- TiO2 (anatase, 16 f.u. cell, 1 Ce in place of Ti), stress-free, space group C2, the ideal anatase cell's axes a ≤ b: GGA-PBEsol (remark: not checked against measurements; the cell is polar, so this may be a frozen ferroelectric's response; includes local shifts around the defects) P_ion (formal charges) 1.3 μC cm⁻²
- perovskite CaTiO3 with 2 Al for Ti and 1 O vacancy in 8 formula units, lowest arrangement found, stress-free, space group P1, pseudocubic axes a ≤ b ≤ c: r2SCAN+rVV10 (remark: not checked against measurements; the cell is polar, so this may be a frozen ferroelectric's response; includes local shifts around the defects) P_ion (formal charges) 2.8 μC cm⁻²
- rutile TiO2 with 2 Sc for Ti and 2 interstitial Li in 8 formula units, lowest arrangement found, stress-free, space group C2, the ideal rutile cell's axes a ≤ b: r2SCAN+rVV10 (remark: not checked against measurements; the cell is polar, so this may be a frozen ferroelectric's response; undoped rutile TiO2 comes out much too soft; includes local shifts around the defects) P_ion (formal charges) 14.5 μC cm⁻²
- perovskite CaTiO3 with 2 La for Ca and 2 Sc for Ti in 8 formula units, one quasi-random cell, stress-free, space group P1, pseudocubic axes a ≤ b ≤ c: r2SCAN+rVV10 (remark: not checked against measurements; the perovskite cell's tilts and polarity may come from its cation order; functionals disagree on how polar it is; the cell is polar, so this may be a frozen ferroelectric's response; includes local shifts around the defects) P_ion (formal charges) 7.5 μC cm⁻²
- rutile-structured TiO2 with 2 aluminum substituted for titanium and 1 missing oxygen atom per 16 formula units, lowest arrangement found, (110) film at -1% biaxial strain, space group Fmm2, the ideal rutile cell's axes a ≤ b: GGA-PBEsol (remark: not checked against measurements; the rutile cell can't hold a distortion that may lower it; functionals disagree on how polar it is; for one orientation of the dopants; the cell is polar, so this may be a frozen ferroelectric's response; undoped rutile TiO2 comes out much too soft; includes local shifts around the defects) P_ion (formal charges) 3.0 μC cm⁻²
- rutile-phase TiO2 containing 1 Al and 1 Ta in place of Ti atoms per 8 formula units, lowest-energy configuration in the search, zero-stress geometry, symmetry Cm, a ≤ b along the parent rutile axes: DFT-LDA (remark: not checked against measurements; the cell is polar, so this may be a frozen ferroelectric's response; undoped rutile TiO2 comes out much too soft; includes local shifts around the defects) P_ion (formal charges) 6.7 μC cm⁻²
- rutile-structured TiO2, (110) film at +3% biaxial strain, space group Ima2, the ideal rutile cell's axes a ≤ b: GGA-PBEsol (remark: not checked against measurements; the cell is polar, so this may be a frozen ferroelectric's response; undoped rutile TiO2 comes out much too soft) P_ion (formal charges) 12.6 μC cm⁻²
- rutile-phase TiO2 containing 1 Pb and 2 Ta in place of Ti atoms per 8 formula units, lowest-energy configuration in the search, zero-stress geometry, symmetry Cm, a ≤ b along the parent rutile axes: r2SCAN+rVV10 (remark: not checked against measurements; the cell is polar, so this may be a frozen ferroelectric's response; undoped rutile TiO2 comes out much too soft; includes local shifts around the defects) P_ion (formal charges) 16.5 μC cm⁻²
- rutile TiO2 with 2 La for Ti and 1 Mo for Ti in 8 formula units, lowest arrangement found, stress-free, space group P1, the ideal rutile cell's axes a ≤ b: r2SCAN+rVV10 (remark: not checked against measurements; the rutile cell is partly reconstructed; the cell is polar, so this may be a frozen ferroelectric's response; undoped rutile TiO2 comes out much too soft; includes local shifts around the defects) P_ion (formal charges) 32.9 μC cm⁻²
- perovskite SrHfO3 with 1 Nb for Hf and 1 N for O in 8 formula units, lowest arrangement found, stress-free, space group P1, pseudocubic axes a ≤ b ≤ c: r2SCAN+rVV10 (remark: not checked against measurements; the cell is polar, so this may be a frozen ferroelectric's response; includes local shifts around the defects) P_ion (formal charges) 4.6 μC cm⁻²
- PbTiO3 crystallized in a perovskite lattice, coherent (001) layer, biaxial misfit strain u_m = +2%, Amm2 phase, pseudo-cubic axes ordered a ≤ b: DFT-LDA (remark: not checked against measurements; the cell is polar, so this may be a frozen ferroelectric's response) P_ion (formal charges) 49.9 μC cm⁻²
- superlattice of alternating (111) layers of perovskite SrTiO3 and CaZrO3, 3 and 1 cation planes in turn, stress-free, space group R3, pseudocubic axes a ≤ b ≤ c: GGA-PBEsol (remark: not checked against measurements; the cell is polar, so this may be a frozen ferroelectric's response; omits the quantum motion that keeps real SrTiO3 non-polar) P_ion (formal charges) 23.0 μC cm⁻²